formula  theory  remark  result
P/Ru(0001) (single adatom)  PBEsol  the same calculation in r2SCAN+rVV10 missed its lab check on barriers  ΔE_hop, easy direction 0.464 eV
isolated B adatom on the bare TaC(100) surface  RPBE  the same calculation in r2SCAN+rVV10 missed its lab check on barriers  ΔE_hop, easy direction 0.440 eV
single V atom adsorbed on monolayer hexagonal BN  PBEsol  the same calculation in r2SCAN+rVV10 missed its lab check on barriers  ΔE_hop, easy direction 0.264 eV
Os/Au(111) (single adatom)  RPBE  the same calculation in r2SCAN+rVV10 missed its lab check on barriers  ΔE_hop, easy direction 0.092 eV; exchange diffusion barrier with a surface atom 0.309 eV
isolated C adatom on the bare InP(110) surface  PBEsol  the same calculation in r2SCAN+rVV10 missed its lab check on barriers; the adatom is metastable, as it's lower once it enters or rearranges the surface; it may sink or react before it hops  ΔE_hop, easy direction 1.368 eV
single cobalt adatom on Cu(100) whose surface layer is a quarter Ir  r²SCAN+rVV10  not checked against measurements; the adatom is partly embedded, or the surface buckles under it; the added element's arrangement is assumed  ΔE_hop, easy direction 0.523 eV
a single Fe adatom on monolayer 1T-HfS2  rev-vdW-DF2  the same calculation in r2SCAN+rVV10 missed its lab check on barriers  ΔE_hop, easy direction 1.247 eV
Y/Pd(111) (single adatom)  PBEsol  the same calculation in r2SCAN+rVV10 missed its lab check on barriers  ΔE_hop, easy direction 0.115 eV
single molybdenum adatom on Al(111) whose surface layer is a quarter Si  r²SCAN+rVV10  not checked against measurements; the adatom is metastable, as it's lower once it enters or rearranges the surface; the added element's arrangement is assumed  ΔE_hop, easy direction 1.135 eV; exchange diffusion barrier with a surface atom 0.170 eV
Hf/1T-SnS2 monolayer (single adatom)  rev-vdW-DF2  the same calculation in r2SCAN+rVV10 missed its lab check on barriers  ΔE_hop, easy direction 0.832 eV
single Ti adatom on the uncovered anatase TiO2(101) surface  r²SCAN+rVV10  this method missed its lab check on barriers; the search for paths was incomplete; the adatom is metastable, as it's lower once it enters or rearranges the surface; it may sink or react before it hops; a saddle lies slightly off the traced path; the program warned about an electronic state  ΔE_hop, easy direction 2.024 eV
adsorbed Sn monomer on the clean (001) surface of beta-Mo2N  r²SCAN+rVV10  this method missed its lab check on barriers; the slab's magnetism may be an artefact  ΔE_hop, easy direction 1.105 eV
a single Bi adatom on Ta(100)  r²SCAN+rVV10  this method missed its lab check on barriers  ΔE_hop, easy direction 1.766 eV
P/W(211) (single adatom)  r²SCAN+rVV10  this method missed its lab check on barriers; the program warned about an electronic state; the slab's magnetism may be an artefact  ΔE_hop, easy direction 0.652 eV; activation energy for adatom hopping in the second easiest direction 1.153 eV
S/Os(0001) (single adatom)  PBEsol  the same calculation in r2SCAN+rVV10 missed its lab check on barriers  ΔE_hop, easy direction 0.614 eV
a single Sb adatom on bare AlN(10-10)  PBEsol  the same calculation in r2SCAN+rVV10 missed its lab check on barriers  ΔE_hop, easy direction 0.519 eV